La2Pd2Sn (space group Immm, orthorhombic) was studied in r2SCAN, where its volume equals 24.4 Å³ per atom.
Nb4ZnSi (space group P4/mcc, tetragonal) was studied in r2SCAN, where its nearest neighbours (Si–Si) equals 2.56 Å, its nearest neighbours (Zn–Zn) equals 2.56 Å and its nearest neighbours (Nb–Si) equals 2.64 Å.
HgCdIn2I4 (space group C2/m, monoclinic) was studied in r2SCAN+rVV10, where its mean Bader basin volume (Hg) equals 34.8 Å³, its mean Bader basin volume (Cd) equals 18.8 Å³, its mean Bader basin volume (In) equals 27.6 Å³ and its mean Bader basin volume (I) equals 42.0 Å³.
Mo5Cr4 (space group I4/mmm, tetragonal) was studied in r2SCAN, where its resistivity times mean free path along worst axis equals 20.5 ×10⁻¹⁶ Ω m².
C8H19N3O2SSn2 (space group P-1) was studied in r2SCAN+rVV10, where its mean Bader basin volume (N) equals 12.6 Å³, its mean Bader basin volume (H) equals 7.0 Å³, its mean Bader basin volume (Sn) equals 14.4 Å³, its mean Bader basin volume (C) equals 11.1 Å³, its mean Bader basin volume (O) equals 14.8 Å³ and its mean Bader basin volume (S) equals 34.2 Å³.
Cu2GeSe4 (space group I-42m, tetragonal) was studied in r2SCAN, where its bulk modulus equals 40 GPa.
Na2MnGeCl6 (space group R3, rhombohedral) was studied in r2SCAN+U, where its calculated least direct gap equals 3.69 eV.
ZrGeTe3Se (space group Cmc2_1, orthorhombic) was studied in r2SCAN+rVV10, where its formation energy equals -0.66 eV per atom.